With MACE-MPA-0 (machine-learned potential), we obtain for Sn5Si3 (P3m1) a formation energy of 0.15 eV/atom.
With PET-OMAD-S (machine-learned potential), we obtain for ordered Al0.5In0.5 (Fd-3m, No. 227) a formation energy of 0.17 eV/atom.
With DFT (PBEsol), we obtain for Mg2Zn3S4Se (R3m) a formation energy of -1.02 eV/atom.
Calculations on Sn4S2SeTe (Pm) with MACE-MPA-0 (machine-learned potential) (remark: doubtful: it includes the strain energy of another functional's geometry) yield a formation energy of -0.38 eV/atom.
Calculations on In3SbTe6 (R3m, No. 160) with r2SCAN+D3(BJ) yield a formation energy of -0.32 eV/atom.
Calculations on AuCu3Sn4 (P2/m, No. 10) with PW91 yield a formation energy of 0.01 eV/atom.
With DFT (r2SCAN), we obtain for Zn4SnSe5 (R-3m, No. 166) (remark: doubtful: it includes the strain energy of another functional's geometry) a formation energy of -0.49 eV/atom.
Calculations on ordered ZnS0.5Se0.5 (P-4m2, No. 115) with WC (remark: doubtful: it includes the strain energy of another functional's geometry) yield a formation energy of -0.75 eV/atom.
In experiments on MgCN2 (R-3m), the formation enthalpy is -61 kcal/mol (298 K). With MACE-MPA-0 (machine-learned potential), we obtain for MgCN2 (magnesium carbodiimide) (R-3m, No. 166) a formation energy of -0.70 eV/atom.
With RPBE, we obtain for ScGe2SbTe5 (P3m1, No. 156) (remark: doubtful: it includes the strain energy of another functional's geometry) a formation energy of -0.38 eV/atom.
Calculations on ScGaSnO5 (P2/m, No. 10) with SevenNet-l3i5 (machine-learned potential) yield a formation energy of -2.31 eV/atom.
As measured, SiC (phase not stated) has a formation enthalpy of -66.2 kJ/mol (298 K). With DFT (PBE), we obtain for rocksalt carborundum (Fm-3m, No. 225) (remark: doubtful: it includes the strain energy of another functional's geometry) a formation energy of 0.52 eV/atom.